Computed values

With r²SCAN, we obtain for HfZrCS in R3m, rhombohedral a formation enthalpy of -1.56 eV/atom.
With LDA, we obtain for Rb₂SrOsO₆ in Fm3̄m, cubic (remark: doubtful: it includes the strain energy of another functional's geometry) a formation enthalpy of -2.00 eV/atom.
With r²SCAN, we obtain for ordered In₀.₂Ga₀.₂Al₀.₆P in R3m, rhombohedral a formation enthalpy of -0.61 eV/atom.
Calculations on WTi2C3 in Cm with BEEF-vdW (remark: doubtful: it includes the strain energy of another functional's geometry) yield a formation enthalpy of -0.16 eV/atom.
With r²SCAN, we obtain for SrAu₂In₅ in C2/m, monoclinic a formation enthalpy of -0.43 eV/atom.
Calculations on MoSn₂Se₆ in C2/m, monoclinic with LDA yield a formation enthalpy of -0.32 eV/atom.
With r2SCAN+rVV10, we obtain for Pt₂RhAl in P4/mmm, tetragonal a formation enthalpy of -0.65 eV/atom.
With WC, we obtain for K₄TlF₅ in I4, tetragonal a formation enthalpy of -2.48 eV/atom.
With BEEF-vdW, we obtain for Zr₂Ir₃In₂ in R3̄m, rhombohedral a formation enthalpy of -0.60 eV/atom.
Calculations on Au₃In in Pm3̄m, cubic with PET-MAD-S 1.6 (machine-learned potential) yield a formation enthalpy of -0.10 eV/atom.
With rev-vdW-DF2, we obtain for CoIn₄ in Pm3̄m, cubic a formation enthalpy of 0.06 eV/atom.
With r2SCAN-L, we obtain for NbNi₄ in I4/m, tetragonal a formation enthalpy of -0.19 eV/atom.